Computed values

BaFe4Ti2O11 (C2/c)
functional: r²SCAN+U shifted to the HSE06 gap
refractive index at 589 nm (nearly perpendicular to the ab plane): 2.28
refractive index at 589 nm (along b): 2.46
refractive index at 589 nm (at 7° from a): 2.47

PbCuP2O7 (P2_1/c)
functional: r²SCAN shifted to the HSE06 gap
refractive index at 589 nm (at 34° from a): 1.77
refractive index at 589 nm (along b): 1.81
refractive index at 589 nm (at 11° from c): 1.83

Cs2LiSrBr5 (Cmc2_1)
functional: r²SCAN+rVV10 shifted to the HSE06 gap
refractive index at 589 nm (along a): 1.72
refractive index at 589 nm (along b): 1.72
refractive index at 589 nm (along c): 1.70

K2InCl3 (Pmmn)
functional: r²SCAN+rVV10 shifted to the HSE06 gap
refractive index at 589 nm (along a): 1.86
refractive index at 589 nm (along b): 1.85
refractive index at 589 nm (along c): 1.92